Within r²SCAN, Hg2Mg5CdTe8 (mercury magnesium cadmium telluride) (space group Pm) is found to have an E_f of -0.8 eV/atom.
Within PET-OMAD-S (machine-learned potential), intermetallic BaCaZn (space group I4mm) is found to have an E_f of -0.1 eV/atom.
intermetallic Mg5Cu (space group P-62m) was studied in r²SCAN, where its E_f equals 0.0 eV/atom.
BaCuBiSe3 (barium copper bismuth selenide) (space group P21/m) was studied in r2SCAN+SOC (remark: doubtful: it includes the strain energy of another functional's geometry), where its E_f equals -1.0 eV/atom.
Within r²SCAN, Ta4Nb2C5 (tantalum niobium carbide) (space group C2/m) is found to have an E_f of -0.8 eV/atom.
Within MACE-MPA-0 (machine-learned potential), Ta5VCr2 (space group I4/mmm) is found to have an E_f of 0.0 eV/atom.
CdBiO3 (cadmium bismuth oxide) (space group R3) was studied in TM, where its E_f equals -1.1 eV/atom.
Within r2SCAN+D3(BJ), RbMgSbBr6 (space group P312) is found to have an E_f of -1.5 eV/atom.
LiMg2Ni3H9 (space group P-3m1) was studied in r²SCAN, where its E_f equals -0.3 eV/atom.
Within r2SCAN+SOC, intermetallic Ca5Pd4Ag (space group P4/mmm) (remark: doubtful: it includes the strain energy of another functional's geometry) is found to have an E_f of -0.6 eV/atom.
Within PET-MAD-S 1.6 (machine-learned potential), ReB2-type tungsten diboride is found to have an E_f of -0.4 eV/atom.
Within TPSS, Hf6TiMoC6N2 (space group Imm2) (remark: doubtful: it includes the strain energy of another functional's geometry) is found to have an E_f of -1.2 eV/atom.